Calculated properties

## GaScO3 (R-3c)
DFT-r2SCAN results
elastic Debye temperature: 591.4 K

## Ga$_{6}$AlSb$_{7}$ (Imm2)
MACE-MPA-0 (machine-learned potential) results
elastic Debye temperature: 237.7 K

## wurtzite GaAs (P63mc)
DFT (LDA) results
elastic Debye temperature: 339.6 K
observed: GaAs (phase not stated): Debye temperature = 353 K (single crystal, 100 K, calorimetric)

## ordered Ga$_{0.5}$Al$_{0.5}$Sb (R3m)
r2SCAN+D4 results
elastic Debye temperature: 283.1 K

## InGaAsSb (Pmm2)
PET-OMAD-S (machine-learned potential) results
elastic Debye temperature: 229.1 K

## Al3P2Sb (P3m1)
DFT-PBE results
elastic Debye temperature: 408.5 K

## HfTaSi$_{2}$ (P4/mmm)
DFT (LDA) results
elastic Debye temperature: 324.5 K

## wurtzite aluminum antimonide
BLYP results
elastic Debye temperature: 282.5 K
observed: AlSb (F-43m): Debye temperature = 292 K

## inverse spinel cadmium stannate (Imma)
MACE-MPA-0 (machine-learned potential) results
elastic Debye temperature: 333.9 K

## LiZnPSe$_{4}$ (I$\bar{4}$)
DFT-PBEsol results
elastic Debye temperature: 192.2 K

## MgCd3S2Se2 (P3m1)
DFT-PBEsol results
elastic Debye temperature: 208.4 K

## ZrSn$_{3}$S$_{8}$ (R$\bar{3}$m)
DFT-PBE results
elastic Debye temperature: 270.9 K